First-principles data

r2SCAN+rVV10 run on monoclinic Ac₅Pu₂S₁₂ (space group C2/m) finished: mean Bader atomic volume of actinium = 25.4 Å^3, mean Bader atomic volume of plutonium = 17.9 Å^3, mean Bader atomic volume of sulfur = 33.0 Å^3